the aqueous cleavage of the Si-O bond of Si(OSiH3)3-OH (a cluster model of SiO2) by F⁻ with NH4⁺ (3 further explicit waters, etchant at 1 mol/L, its parts already together, associative path) was studied in ωB97M-V/SMD//B3LYP-D4 (remark: this method missed its lab check; the change with temperature is unreliable), where its activation free energy at 80 °C (largest rise from the reactants or any earlier minimum) equals 68.1 kJ/mol and its base-10 logarithm of the per-bond Eyring rate in s⁻¹ at 80 °C and a pre-associated etchant concentration of 1 mol L⁻¹ equals 2.8.
Within ωB97M-V/SMD//B3LYP-D4, aqueous scission of the Ge-Ge bond in Ge(OH)-Ge by OH⁻ at the corner of a 10-atom germanium cage terminated with H, a cluster model of Ge (111) (3 extra explicit H2O, [etchant] = 1 M, direct route, no adduct) (remark: this method missed its lab check; the change with temperature is unreliable; ωB97M-V's barriers for Ge and SiGe are far above those from measured etch rates) is found to have an activation free energy at 80 °C (largest rise from the reactants or any earlier minimum) of 104.4 kJ/mol and a log10 of the pseudo-first-order Eyring rate constant per bond in s⁻¹ at 80 °C and 1 mol/L etchant of -2.6.
Within ωB97M-V/SMD//B3LYP-D4, the aqueous oxidation of the In-P bond of In(OH)2(H2O)-PH2 (a cluster model of InP) by Cl2 (3 further explicit waters, etchant at 1 mol/L, multistep oxidation) (remark: this method missed its lab check; the change with temperature is unreliable; a lower path may exist; the metal has fewer neighbors than in many solids, so may react far more easily than its film; the metal may hold too few waters; ωB97M-V's barriers on metals are below measured ones) is found to have an activation free energy at 80 °C (largest rise from the reactants or any earlier minimum) of 8.1 kJ/mol and a log10 of the pseudo-first-order Eyring rate constant per bond in s⁻¹ at 80 °C and 1 mol/L etchant of 11.7.
Within ωB97M-V/SMD//B3LYP-D4, the reaction in which H2O2 oxidizes the Si-Si bond of the silicon model cluster SiH(SiH3)2-SiH3 in water (multistep oxidation, 1 extra explicit water, 1 M etchant) (remark: this method missed its lab check; the change with temperature is unreliable) is found to have an activation free energy at 80 °C (largest rise from the reactants or any earlier minimum) of 149.0 kJ/mol and a log10 of the pseudo-first-order Eyring rate constant per bond in s⁻¹ at 80 °C and 1 mol/L etchant of -9.2.
the aqueous etch step in which H2O, aided by the H2PO4⁻ ion, breaks the Si-O bond of the SiO2 model cluster SiF3-OSiH3 (extra explicit waters: 3, etchant: 1 M, mechanism: associative) was studied in ωB97M-V/SMD//B3LYP-D4 (remark: this method missed its lab check; the change with temperature is unreliable; another of the molecules may react from a side branch more easily), where its activation free energy at 80 °C (largest rise from the reactants or any earlier minimum) equals 47.7 kJ/mol, its log10 of the pseudo-first-order Eyring rate constant per bond in s⁻¹ at 80 °C and 1 mol/L etchant equals 5.8 and its activation free energy at 160 °C (largest rise from the reactants or any earlier minimum) equals 58.1 kJ/mol.
Within ωB97M-V/SMD//B3LYP-D4, the aqueous oxidation of the Si-C bond in Si(OH)2F-CH2SiH3, a cluster model of SiC or SiCO, by the HO2⁻ anion (multistep oxidation in 1 M etchant with 3 extra explicit solvent waters) (remark: this method missed its lab check; the change with temperature is unreliable; probably too high, as this functional overestimates saddles with a long O-O bond) is found to have an activation free energy at 80 °C (largest rise from the reactants or any earlier minimum) of 128.3 kJ/mol and a log10 of the pseudo-first-order Eyring rate constant per bond in s⁻¹ at 80 °C and 1 mol/L etchant of -6.1.
Within ωB97M-V/SMD//B3LYP-D4, Si–O bond cleavage in Si(OH)3-OSi(OH)2F (a cluster model of SiO2) by OH⁻ in aqueous solution (extra explicit waters: 3, etchant: 1 M, mechanism: associative) (remark: this method missed its lab check; the change with temperature is unreliable) is found to have an activation free energy at 80 °C (largest rise from the reactants or any earlier minimum) of 71.0 kJ/mol and a log10 of the pseudo-first-order Eyring rate constant per bond in s⁻¹ at 80 °C and 1 mol/L etchant of 2.4.
Within ωB97M-V/SMD//B3LYP-D4, the aqueous cleavage of the Si-Si bond of SiH2(OH)-SiH3 (a cluster model of silicon) by F⁻ with NH4⁺ (3 further explicit waters, etchant at 1 mol/L, its parts already together, associative path) (remark: this method missed its lab check; the change with temperature is unreliable) is found to have an activation free energy at 80 °C (largest rise from the reactants or any earlier minimum) of 65.3 kJ/mol and a base-10 logarithm of the per-bond Eyring rate in s⁻¹ at 80 °C and a pre-associated etchant concentration of 1 mol L⁻¹ of 3.2.